Computed values

Within DFT (LDA), HfO2 (polar orthorhombic Pca2₁) doped with Y on 6.25% of the cation sublattice and charge-balanced by vacancies on 1.56% of O sites ((111) layer strained biaxially by 0%, random alloy modelled by a single Hf30Y2O63 SQS, no domain walls, long axis as 1 and polarization direction as 3, fluorite taken as the nonpolar reference) (remark: not checked against measurements) is found to have an effective piezoelectric coefficient d33,f of a clamped film along the film normal of -1.35 pm/V.
Within r2SCAN+rVV10, polar orthorhombic (Pca21) HfO2 with Mg on 9.38% of the cation sites and compensating vacancies on 4.69% of the O sites (stress-free, one quasi-random Hf29Mg3O61 cell, single domain, axis 1 the long one and 3 along the polarization as counted from fluorite) (remark: not checked against measurements; functionals disagree widely) is found to have an effective thin-film piezoelectric constant d33,f, clamped in plane, along c of -2.16 pm/V.
Mg-Si co-doped wurtzite AlN with 8.33% Mg and 8.33% Si on the cation sites ((0001) thin film under -2% biaxial strain, one quasirandom Al40Mg4Si4N48 supercell, monodomain state) was studied in DFT (LDA) (remark: the same calculation in r2SCAN+rVV10 missed its lab check), where its effective piezoelectric coefficient d33,f of a clamped film along the film normal equals 3.11 pm/V.
wurtzite Al0.75Sc0.25N containing 16.7 at.% gallium relative to total cations ((0001) thin film under +3% biaxial strain, one quasirandom Al28Sc12Ga8N48 supercell, monodomain state) was studied in DFT-PBEsol (remark: the same calculation in r2SCAN+rVV10 missed its lab check), where its effective piezoelectric coefficient d33,f of a clamped film along the film normal equals 18.17 pm/V.
HfO2 (polar orthorhombic Pca2₁) doped with Al on 12.5% of the cation sublattice and charge-balanced by vacancies on 3.12% of O sites ((111) layer strained biaxially by -2%, random alloy modelled by a single Hf28Al4O62 SQS, no domain walls, long axis as 1 and polarization direction as 3, fluorite taken as the nonpolar reference) was studied in DFT-PBEsol (remark: not checked against measurements; a more distorted form of the stress-free polar phase is lower), where its effective piezoelectric coefficient d33,f of a clamped film along the film normal equals -8.62 pm/V.
HfO2 (polar orthorhombic Pca2₁) doped with Er on 6.25% of the cation sublattice and charge-balanced by vacancies on 1.56% of O sites ((111) layer strained biaxially by -2%, random alloy modelled by a single Hf30Er2O63 SQS, no domain walls, long axis as 1 and polarization direction as 3, fluorite taken as the nonpolar reference) was studied in DFT-PBEsol (remark: not checked against measurements), where its effective piezoelectric coefficient d33,f of a clamped film along the film normal equals -2.78 pm/V.
Within DFT-PBEsol, wurtzite AlN containing 33.3 at.% scandium relative to total cations ((0001) thin film under +1% biaxial strain, one quasirandom Al32Sc16N48 supercell, monodomain state) (remark: not checked against measurements) is found to have an effective piezoelectric coefficient d33,f of a clamped film along the film normal of 19.60 pm/V.
La–Si co-doped polar o-phase ZrO2 (Pca2_1) with La on 6.25% and Si on 3.12% of cation sites, compensated by vacancies on 1.56% of O sites (fully relaxed, one Zr29La2SiO63 special quasirandom structure (SQS), single-domain, x_1 along the long axis and x_3 along P, with P referenced to fluorite) was studied in hybrid DFT (HSE06) (remark: not checked against measurements; the polar phase is strongly distorted), where its effective thin-film piezoelectric constant d33,f, clamped in plane, along c equals -2.92 pm/V.
Within DFT (LDA), ZrO2 (polar orthorhombic Pca2₁) doped with Bi on 18.8% of the cation sublattice and charge-balanced by vacancies on 4.69% of O sites (fully relaxed, one Zr26Bi6O61 special quasirandom structure (SQS), single-domain, x_1 along the long axis and x_3 along P, with P referenced to fluorite) (remark: not checked against measurements; a more distorted form of the stress-free polar phase is lower) is found to have an effective thin-film piezoelectric constant d33,f, clamped in plane, along c of -4.49 pm/V.
Within DFT-PBEsol, wurtzite GaN containing 16.7 at.% lutetium relative to total cations ((0001) thin film under -3% biaxial strain, one quasirandom Ga40Lu8N48 supercell, monodomain state) (remark: the same calculation in r2SCAN+rVV10 missed its lab check) is found to have an effective piezoelectric coefficient d33,f of a clamped film along the film normal of 1.58 pm/V.
Within DFT-PBEsol, Zn-Zr co-doped wurtzite AlN with 8.33% Zn and 8.33% Zr on the cation sites ((0001) thin film under -2% biaxial strain, one quasirandom Al40Zn4Zr4N48 supercell, monodomain state) (remark: the same calculation in r2SCAN+rVV10 missed its lab check) is found to have an effective piezoelectric coefficient d33,f of a clamped film along the film normal of 4.25 pm/V.
polar orthorhombic (Pca21) ZrO2 with N on 3.12% of the anion sites and compensating vacancies on 1.56% of the O sites ((111) film at +2% biaxial strain, Zr32O61N2 cell, single domain, axis 1 the long one and 3 along the polarization as counted from fluorite) was studied in DFT (LDA) (remark: not checked against measurements), where its effective piezoelectric coefficient d33,f of a clamped film along the film normal equals 0.99 pm/V.